Calculated properties

formula, symmetry, system, theory, "HSE06 band gap of the underlying bands, including spin–orbit coupling [eV]"
Lu2Sc2C3, I213, "temperature: 600, bands: hse06, carriers: holes, doping: 19", r2SCAN's bands fitted to HSE06's (with spin-orbit coupling), 1.14